Simulation summary

When Zn$_2$MnO$_3$ (space group Cc) is calculated with r2SCAN+U, the formation energy is -1.8 eV per atom.
We ran DFT (r2SCAN) on BaAu$_6$Si$_2$ (space group P4/mmm) and found that its formation energy is -0.3 eV per atom.